Computed values

Within RPBE, pseudomorphic Pb/Zr(0001) (remark: the same calculation in r2SCAN+rVV10 missed its lab check on wetting; the slab's magnetism may be an artefact; a layer relaxed to another structure in this method) is found to have an energy per atom to add monolayer 3 from the unstrained bulk metal of 0.09 eV. Within RPBE, pseudomorphic Ru/Au(110) (remark: the same calculation in r2SCAN+rVV10 missed its lab check on wetting; two layers have merged into one denser, buckled layer) is found to have an energy per atom to add monolayer 3 from the unstrained bulk metal of 0.13 eV.